Simulation summary

compound	system	method	remark	energy barrier for diffusion along the easiest path through the glass (highest point minus lowest-energy site, median of 5 supercells) [eV]
Al2SiO5 in the amorphous state	one N2 molecule	rev-vdW-DF2 on r²SCAN+rVV10 geometries	not checked against measurements; a learned potential made the glass; in some cells a lower path may be missing, or counted from a lower form of the glass, or the top is approximate, as no saddle converged	2.62